At the DFT (r2SCAN) level, Ti3Cu [P4/mmm] shows an ε_2^inter(0.5 eV) of 74, an ε_2^inter(0.75 eV) of 51, an ε_2^inter(1 eV) of 53, an ε_2^inter(1.25 eV) of 42, an ε_2^inter(1.5 eV) of 37 and an ε_2^inter(2 eV) of 17.
At the DFT (r2SCAN) level, La2RhIr3Si4 [P-4m2] shows an ε_2^inter(0.5 eV) of 37, an ε_2^inter(0.75 eV) of 32, an ε_2^inter(1 eV) of 45, an ε_2^inter(1.25 eV) of 33, an ε_2^inter(1.5 eV) of 28 and an ε_2^inter(2 eV) of 15.
At the r²SCAN+rVV10 level, Ba2PtGa [R3m] shows an ε_2^inter(0.5 eV) of 40, an ε_2^inter(0.75 eV) of 21, an ε_2^inter(1 eV) of 27, an ε_2^inter(1.25 eV) of 26, an ε_2^inter(1.5 eV) of 19 and an ε_2^inter(2 eV) of 9.1.
At the DFT (r2SCAN) level, ordered Mg1.5Zn3.5Cu [R-3m] shows an ε_2^inter(3 eV) of 12 and an ε_2^inter(5 eV) of 2.9.
At the DFT (r2SCAN) level, AgPtO3 [R-3] shows an ε_2^inter(0.5 eV) of 24, an ε_2^inter(0.75 eV) of 21, an ε_2^inter(1 eV) of 9.2, an ε_2^inter(1.25 eV) of 6.4, an ε_2^inter(1.5 eV) of 4.0 and an ε_2^inter(2 eV) of 2.0.
According to DFT (r2SCAN), BaRh2 [Fd-3m] has an ε_2^inter(3 eV) of 11 and an ε_2^inter(5 eV) of 8.1.
At the DFT (r2SCAN) level, MgIn2Ge [P4/mmm] shows an ε_2^inter(3 eV) of 9.3 and an ε_2^inter(5 eV) of 2.0.
At the DFT (r2SCAN) level, Cu2AuSiSe4 [I-42m] shows an ε_2^inter(0.5 eV) of 17, an ε_2^inter(0.75 eV) of 11, an ε_2^inter(1 eV) of 6.2, an ε_2^inter(1.25 eV) of 3.1, an ε_2^inter(1.5 eV) of 1.5 and an ε_2^inter(2 eV) of 0.79.
According to DFT (r2SCAN), La3Pt3Al8 [C2/m] has an ε_2^inter(3 eV) of 14 and an ε_2^inter(5 eV) of 8.5.
At the DFT (r2SCAN) level, Pt4GaGe [P4/mmm] shows an ε_2^inter(0.5 eV) of 19, an ε_2^inter(0.75 eV) of 28, an ε_2^inter(1 eV) of 35, an ε_2^inter(1.25 eV) of 32, an ε_2^inter(1.5 eV) of 28 and an ε_2^inter(2 eV) of 22.
At the DFT (r2SCAN) level, Hf2Pd3 [Cmcm] shows an ε_2^inter(3 eV) of 10 and an ε_2^inter(5 eV) of 15.
According to DFT (r2SCAN), Ta2MoPd [P4/mmm] has an ε_2^inter(0.5 eV) of 64, an ε_2^inter(0.75 eV) of 41, an ε_2^inter(1 eV) of 29, an ε_2^inter(1.25 eV) of 23, an ε_2^inter(1.5 eV) of 20 and an ε_2^inter(2 eV) of 25.
At the r²SCAN+rVV10 level, ZrBi2 [C2/m] shows an ε_2^inter(3 eV) of 19 and an ε_2^inter(5 eV) of 11.
According to DFT (r2SCAN), Ag3AuZn2 [C2/m] has an ε_2^inter(0.5 eV) of 97, an ε_2^inter(0.75 eV) of 54, an ε_2^inter(1 eV) of 28, an ε_2^inter(1.25 eV) of 17, an ε_2^inter(1.5 eV) of 11 and an ε_2^inter(2 eV) of 6.6.
According to DFT (r2SCAN), Ag2Ga3 [C2/c] has an ε_2^inter(3 eV) of 10 and an ε_2^inter(5 eV) of 3.5.
According to DFT (r2SCAN), LaYPt2Ga2 [P-3m1] has an ε_2^inter(3 eV) of 11 and an ε_2^inter(5 eV) of 7.5.
At the r²SCAN+rVV10 level, Sr2N [R-3m] shows an ε_2^inter(0.5 eV) of 0.00, an ε_2^inter(0.75 eV) of 0.00, an ε_2^inter(1 eV) of 0.00, an ε_2^inter(1.25 eV) of 0.00, an ε_2^inter(1.5 eV) of 0.68 and an ε_2^inter(2 eV) of 3.7.
According to r²SCAN+rVV10, Cs2Bi3 [Fmmm] has an ε_2^inter(0.5 eV) of 7.4, an ε_2^inter(0.75 eV) of 11, an ε_2^inter(1 eV) of 12, an ε_2^inter(1.25 eV) of 8.8, an ε_2^inter(1.5 eV) of 14 and an ε_2^inter(2 eV) of 6.2.
According to DFT (r2SCAN), Sc6PS5 [C2/m] has an ε_2^inter(0.5 eV) of 99, an ε_2^inter(0.75 eV) of 19, an ε_2^inter(1 eV) of 7.0, an ε_2^inter(1.25 eV) of 3.7, an ε_2^inter(1.5 eV) of 2.6 and an ε_2^inter(2 eV) of 2.1.
According to DFT (r2SCAN), Y8P3NS4 [R-3m] has an ε_2^inter(0.5 eV) of 28, an ε_2^inter(0.75 eV) of 9.4, an ε_2^inter(1 eV) of 5.7, an ε_2^inter(1.25 eV) of 4.9, an ε_2^inter(1.5 eV) of 2.7 and an ε_2^inter(2 eV) of 1.3.
At the DFT (r2SCAN) level, cubic Laves phase LuFe2 shows an ε_2^inter(0.5 eV) of 41, an ε_2^inter(0.75 eV) of 32, an ε_2^inter(1 eV) of 30, an ε_2^inter(1.25 eV) of 26, an ε_2^inter(1.5 eV) of 22 and an ε_2^inter(2 eV) of 26.
According to r²SCAN+rVV10, Ca2NiCu [R3m] has an ε_2^inter(0.5 eV) of 53, an ε_2^inter(0.75 eV) of 30, an ε_2^inter(1 eV) of 21, an ε_2^inter(1.25 eV) of 14, an ε_2^inter(1.5 eV) of 11 and an ε_2^inter(2 eV) of 9.0.
According to DFT (r2SCAN), Cu4Ag3 [I4/mmm] has an ε_2^inter(3 eV) of 4.6 and an ε_2^inter(5 eV) of 4.7.
According to DFT (r2SCAN), NbCoRhGa [F-43m] has an ε_2^inter(0.5 eV) of 0.18, an ε_2^inter(0.75 eV) of 2.2, an ε_2^inter(1 eV) of 14, an ε_2^inter(1.25 eV) of 27, an ε_2^inter(1.5 eV) of 24 and an ε_2^inter(2 eV) of 25.
At the DFT (r2SCAN) level, NbFeNi2 [I4/mmm] shows an ε_2^inter(3 eV) of 24 and an ε_2^inter(5 eV) of 9.4.
At the DFT (r2SCAN) level, Y5CuZn4 [P4/mmm] shows an ε_2^inter(3 eV) of 12 and an ε_2^inter(5 eV) of 5.0.
According to DFT (r2SCAN), NdNiIn [P-62m] has an ε_2^inter(3 eV) of 13 and an ε_2^inter(5 eV) of 6.0.
At the DFT (r2SCAN) level, V4MoMn5 [P4/mmm] shows an ε_2^inter(3 eV) of 25 and an ε_2^inter(5 eV) of 11.
At the DFT (r2SCAN) level, Y2Rh3Ge [P63/mmc] shows an ε_2^inter(0.5 eV) of 60, an ε_2^inter(0.75 eV) of 45, an ε_2^inter(1 eV) of 36, an ε_2^inter(1.25 eV) of 34, an ε_2^inter(1.5 eV) of 29 and an ε_2^inter(2 eV) of 27.
At the DFT (r2SCAN) level, MgRh2P [Pnma] shows an ε_2^inter(0.5 eV) of 18, an ε_2^inter(0.75 eV) of 29, an ε_2^inter(1 eV) of 37, an ε_2^inter(1.25 eV) of 30, an ε_2^inter(1.5 eV) of 21 and an ε_2^inter(2 eV) of 15.
At the DFT (r2SCAN) level, Sc2NiCu6 [C2/m] shows an ε_2^inter(0.5 eV) of 72, an ε_2^inter(0.75 eV) of 39, an ε_2^inter(1 eV) of 30, an ε_2^inter(1.25 eV) of 25, an ε_2^inter(1.5 eV) of 23 and an ε_2^inter(2 eV) of 19.
According to r²SCAN+rVV10, SrAs2 [P21/m] has an ε_2^inter(0.5 eV) of 9.0, an ε_2^inter(0.75 eV) of 7.0, an ε_2^inter(1 eV) of 5.9, an ε_2^inter(1.25 eV) of 6.0, an ε_2^inter(1.5 eV) of 9.7 and an ε_2^inter(2 eV) of 11.